Calculated properties

Within PBEsol ΔSCF on r2SCAN+rVV10 geometries, a surface Hf atom (bonded to 6 O, and to O of the adsorbate; 1.9 Å below the adsorbate-free surface's top heavy atom) beside reacted SOCl2 (split into ClOS (on Hf and O) and Cl (on Hf)) on monoclinic HfO2(-111) hydroxylated to 2.3 bridged and 2.3 terminal OH groups/nm² (coverage = 0.76/nm2) (remark: its lab check passed, but had no case like this; other products may be lower; less sure for a transition metal in a compound) is found to have a Hf 4f7/2 chemical shift referenced to the substrate's own Hf 4f7/2 line of 0.15 eV.